Computed values

r2SCAN+rVV10 gives a free-standing (210) film of 26 cation layers cut from rock salt (Fm-3m) MgO (bare) (remark: not checked against measurements) an average cation Bader charge in cation layer 13 from the surface (averaged over both surfaces) of 1.67 e. r2SCAN+rVV10 predicts that a vacuum-separated Hf$_{0.5}$Zr$_{0.5}$O$_{2}$ (011) slab containing 16 cation layers and constructed from the monoclinic structure (space group P21/c) (Hf and Zr in alternate planes, bare) (remark: not checked against measurements) has a layer-averaged cation Bader charge (cation layer 13, numbered from the side with the higher vacuum level) of 2.66 e, a layer-averaged cation Bader charge (cation layer 14, numbered from the side with the higher vacuum level) of 2.66 e, a layer-averaged cation Bader charge (cation layer 15, numbered from the side with the higher vacuum level) of 2.65 e and a layer-averaged cation Bader charge (cation layer 16, numbered from the side with the higher vacuum level) of 2.59 e.